DFT results

crystal	space group	functional	result	experimental value
trigonal lanthanum digermanide	P-3m1	PBE	crystal density 6.46 g cm⁻³; E<sub>hull</sub> (compound itself excluded from the hull) 40 meV/atom; cohesive energy of the solid 4.55 eV atom⁻¹; total DOS at the Fermi energy 0.70 per eV per atom	LaGe2 (α-ThSi2 type, I41/amd): density = 7.059 g/cm³ (pycnometric)
orthorhombic Rb<sub>2</sub>Au<sub>3</sub>Hg	Pmma	r2SCAN	crystal density 9.10 g cm⁻³; E<sub>hull</sub> (compound itself excluded from the hull) 28 meV/atom; cohesive energy of the solid 2.32 eV atom⁻¹; total DOS at the Fermi energy 0.27 per eV per atom	-
rhombohedral LiCa<sub>3</sub>OsO<sub>6</sub>	R-3c	r2SCAN	crystal density 5.17 g cm⁻³; E<sub>hull</sub> (compound itself excluded from the hull) -29 meV/atom; cohesive energy of the solid 5.52 eV atom⁻¹	-
cubic TiIrP	F-43m	PBE	crystal density 9.23 g cm⁻³; E<sub>hull</sub> (compound itself excluded from the hull) 130 meV/atom; cohesive energy of the solid 6.29 eV atom⁻¹	-
tetragonal ThOsBr	P4/nmm	r2SCAN+rVV10	crystal density 11.04 g cm⁻³; cohesive energy of the solid 6.25 eV atom⁻¹; total DOS at the Fermi energy 0.526 per eV per atom	-
hexagonal ThPtGe	P6<sub>3</sub>mc	r2SCAN	crystal density 12.66 g cm⁻³; cohesive energy of the solid 6.37 eV atom⁻¹; total DOS at the Fermi energy 0.218 per eV per atom	-
AlCs₂NaSb₂	Ibam	PBE	crystal density 4.03 g cm⁻³; E<sub>hull</sub> (compound itself excluded from the hull) -101 meV/atom; cohesive energy of the solid 2.38 eV atom⁻¹	-
monoclinic Tl<sub>2</sub>CuF<sub>4</sub>	C2/m	r2SCAN	crystal density 7.73 g cm⁻³; E<sub>hull</sub> (compound itself excluded from the hull) 4 meV/atom; cohesive energy of the solid 3.55 eV atom⁻¹	-
orthorhombic rubidium tetrachlorocuprate	Cmce	r2SCAN	crystal density 3.12 g cm⁻³; E<sub>hull</sub> (compound itself excluded from the hull) -3 meV/atom; cohesive energy of the solid 3.15 eV atom⁻¹	-
MgNiAl2	Cmcm	r2SCAN	crystal density 3.66 g cm⁻³; cohesive energy of the solid 3.76 eV atom⁻¹; total DOS at the Fermi energy 0.329 per eV per atom	-
triclinic Rb<sub>6</sub>K<sub>3</sub>Rh<sub>2</sub>O<sub>9</sub>	P-1	r2SCAN	crystal density 3.93 g cm⁻³; E<sub>hull</sub> (compound itself excluded from the hull) 93 meV/atom; cohesive energy of the solid 3.36 eV atom⁻¹	-
KSr2GdTe4	I4/mmm	r2SCAN+rVV10	crystal density 5.12 g cm⁻³; E<sub>hull</sub> (compound itself excluded from the hull) 62 meV/atom; cohesive energy of the solid 4.17 eV atom⁻¹	-
Lu10Mn12AlC18	I-43m	r2SCAN	crystal density 8.92 g cm⁻³; E<sub>hull</sub> (compound itself excluded from the hull) -2 meV/atom; cohesive energy of the solid 5.80 eV atom⁻¹; total DOS at the Fermi energy 0.24 per eV per atom	-
triclinic Li<sub>3</sub>FeSiO<sub>5</sub>	P1	r2SCAN+U	crystal density 3.82 g cm⁻³; E<sub>hull</sub> (compound itself excluded from the hull) 101 meV/atom	-
Ni5Zr3Te6	P1	r2SCAN+rVV10	crystal density 7.07 g cm⁻³; E<sub>hull</sub> (compound itself excluded from the hull) 7 meV/atom; cohesive energy of the solid 4.80 eV atom⁻¹	-
monoclinic Ca<sub>6</sub>Cu<sub>2</sub>Sn<sub>7</sub>	C2/m	PBE	crystal density 4.89 g cm⁻³; E<sub>hull</sub> (compound itself excluded from the hull) -12 meV/atom; cohesive energy of the solid 3.26 eV atom⁻¹; total DOS at the Fermi energy 0.342 per eV per atom	-